Computed values

| formula | space group | case | functional | residual resistivity in the dilute limit [μΩ cm per at.%] |
|---|---|---|---|---|
| molybdenum | Im-3m | substitutional zirconium dopant | LAK + defect scattering theory | 1.42 |